DFT-PBEsol predicts that Y₃Co(001) (space group No. 62) (9.3 Å film) has a work function φ of 3.4 eV.
hybrid DFT (HSE06) predicts that a thin (112̄0)-oriented layer of TiMoC (about 8 Å thick, with Hf for the outermost Ti) has a work function φ of 3.3 eV.
DFT (LDA) gives a thin (010)-oriented layer of Ni₂SnSb (about 10 Å thick (on the ordered crystal's own axes), with In for the outermost Sn) a work function φ of 4.4 eV.
DFT-PBEsol gives V₅Al₃(100) (space group No. 119) (5.5 Å film) a work function φ of 4.6 eV.
optPBE-vdW predicts that a sheet of Zr2TaSe5Te (space group Cm) (2 layers) (remark: doubtful) has a work function φ of 5.1 eV.
DFT-PBEsol gives TaNb₆Co₆(101̄1) (space group No. 166) (4.2 Å film) a work function φ of 4.2 eV.
r2SCAN+rVV10 predicts that Ta₂NiSi₂(100) (space group No. 12) (8.3 Å film) has a work function φ of 4.5 eV.
DFT-PBEsol gives ScZrSnC(112̄0) (space group No. 187) (5.0 Å film) a work function φ of 3.3 eV.
N12 predicts that a sheet of 1T-TaTe2 (space group P-3m1) (4 layers) has a work function φ of 4.1 eV.
DFT-PBEsol gives ScMoB₂(010) (space group No. 38) (9.7 Å film) a work function φ of 3.6 eV.
WC predicts that TiIr₂Ga(100) (space group No. 139) (8.1 Å film) has a work function φ of 4.6 eV.
DFT (r2SCAN) gives the (001) surface of BaCa2Sn (space group Cmcm) (9.0 Å film) a work function φ of 2.4 eV.